First-principles data

When CsAl3(Se2O5)3(SeO3)2 (space group P-62c) is calculated with r2SCAN, the distance to the convex hull is 0.0 meV atom⁻¹, the cohesive energy is 4.22 eV per atom and the mass per unit volume is 3.97 g/cc.

We ran r2SCAN on thulium vanadium oxide (TmVO4) (space group I41/amd) and found that its heat of formation is -3.33 eV per atom.

We ran r²SCAN+rVV10 on Sr6N2Te3 (space group R-3c) and found that its electron effective mass in the ab plane is 0.57 m_0 and its electron effective mass along [001] is 0.48 m_0.

When Ba2LaZn intermetallic (space group P4mm) is calculated with r2SCAN, the dNN(La–Zn) is 3.17 angstrom, the dNN(Ba–Zn) is 3.54 angstrom and the minimum Ba–Ba interatomic distance is 4.00 angstrom.